| crystal | space group | case | theory | remark | defect formation energy [eV] |
|---|---|---|---|---|---|
| CsNaHgTe<sub>2</sub> | C2/m | neutral vacant mercury site, 30-atom simulation cell, with respect to the elemental phases | r2SCAN+D4 | doubtful: it includes the strain energy of another functional's geometry | 2.13 |
| Ru<sub>3</sub>Ir<sub>2</sub>Cu<sub>2</sub>Al<sub>3</sub> | P-1 | neutral ruthenium antisite on the iridium site, 30-atom simulation cell, with respect to the elemental phases | optB88-vdW | doubtful: it includes the strain energy of another functional's geometry | 0.68 |
| Ta<sub>4</sub>WMo<sub>5</sub> | P4/mmm | neutral vacant molybdenum site (site 1 of 3), 40-atom simulation cell, with respect to the elemental phases | DFT-PBEsol | - | 3.50 |
| Ta<sub>4</sub>WC<sub>2</sub>N<sub>3</sub> | P3m1 | neutral native carbon interstitial, 40-atom simulation cell, with respect to the elemental phases | MACE-MPA-0 (machine-learned potential) | - | 2.93 |
| BiTe<sub>2</sub> | C2/m | neutral bismuth antisite on the tellurium site (site 4 of 4), supercell size: 36 atoms, chemical potential limit: Te-rich | HSE06+D3(BJ) | doubtful: it includes the strain energy of another functional's geometry | 1.20 |
| Ba<sub>5</sub>Ag<sub>3</sub> | Fmmm | neutral vacant silver site (site 1 of 3), supercell size: 32 atoms, chemical potential limit: Ba-rich | DFT (r2SCAN) | - | 0.33 |
| Ti<sub>2</sub>TaRuAl<sub>4</sub> | Pmm2 | neutral vacant aluminum site (site 2 of 4), 32-atom simulation cell, with respect to the elemental phases | hybrid DFT (HSE06) | doubtful: it includes the strain energy of another functional's geometry | 3.10 |
| Pb<sub>6</sub>Se<sub>5</sub>Te | Pmmm | neutral vacant selenium site (site 1 of 3), 24-atom simulation cell, with respect to the elemental phases | DFT-PBEsol | - | 2.20 |
| Cd<sub>2</sub>HgZnS<sub>4</sub> | P1 | neutral vacant mercury site, 32-atom simulation cell, with respect to the elemental phases | hybrid DFT (HSE06) | doubtful: it includes the strain energy of another functional's geometry | 3.92 |
| ZrI<sub>2</sub> | - | neutral vacant iodine site (site 1 of 2) in a sheet, supercell size: 36 atoms, chemical potential limit: I-rich | DFT-PBEsol | - | 3.43 |
| Ti<sub>4</sub>NbMo<sub>3</sub>C<sub>4</sub> | R3m | neutral vacant carbon site (next to 2 Mo, 1 Nb and 3 Ti), 24-atom simulation cell, with respect to the elemental phases | hybrid DFT (HSE06) | doubtful: it includes the strain energy of another functional's geometry | 2.09 |
| La<sub>2</sub>Pd<sub>4</sub>As<sub>3</sub>P | P-4m2 | neutral arsenic antisite on the palladium site (site 2 of 3), 40-atom simulation cell, with respect to the elemental phases | OFR2 | doubtful: it includes the strain energy of another functional's geometry | 1.54 |
| YZr<sub>11</sub> | P6/mmm | neutral vacant zirconium site (next to 2 Y and 10 Zr), supercell size: 36 atoms, chemical potential limit: Zr-rich | r2SCAN+SOC | doubtful: it includes the strain energy of another functional's geometry | 2.40 |
| SrCaSiO<sub>4</sub> | P2<sub>1</sub>/m | neutral vacant silicon site, 28-atom simulation cell, with respect to the elemental phases | DFT-PBEsol | - | 11.16 |
| Ba<sub>5</sub>SbP<sub>2</sub> | Fmmm | neutral vacant barium site (4-fold site), 32-atom simulation cell, with respect to the elemental phases | hybrid DFT (HSE06) | doubtful: it includes the strain energy of another functional's geometry | 0.50 |
| SnMoSe4 | Cm | neutral Se vacancy (next to 2 Mo and 1 Sn), 36-atom cell, from the pure elements | rVV10 | - | 1.18 |
| HfZr5N3 | Cmmm | neutral Zr vacancy (site 2 of 4), 36-atom cell, from the pure elements | DFT-PBEsol | - | 4.21 |
| TaMo<sub>3</sub>Se<sub>6</sub>Te<sub>2</sub> | Cm | neutral vacant tellurium site (next to 1 Mo and 2 Ta), 24-atom simulation cell, with respect to the elemental phases | PET-MAD-S 1.6 (machine-learned potential) | doubtful: it includes the strain energy of another functional's geometry | 2.39 |
| ScAuIn | P-62m | neutral vacant scandium site, 27-atom simulation cell, with respect to the elemental phases | DFT (r2SCAN) | - | 2.39 |
| SnPt4Se10 | P-3m1 | neutral Pt interstitial, 45-atom cell, from the pure elements | rVV10 | - | 1.33 |
| Ti<sub>3</sub>Pt<sub>5</sub> | P4/mmm | neutral vacant platinum site (next to 2 Pt and 8 Ti), supercell size: 32 atoms, chemical potential limit: Pt-rich | TM | doubtful: it includes the strain energy of another functional's geometry | 2.85 |
| Hf2Ti2Al3 | Cmmm | neutral Hf-on-Ti antisite, 28-atom cell, from the pure elements | r2SCAN+SOC | doubtful: it includes the strain energy of another functional's geometry | 0.04 |
| Co2N | Pbcn | neutral Co vacancy, 24-atom cell, N-rich | hybrid DFT (HSE06) | doubtful: it includes the strain energy of another functional's geometry | 0.25 |
| ZnIn2Se4 | P-42m | neutral Se vacancy, 28-atom cell, from the pure elements | DFT (r2SCAN) | - | 2.28 |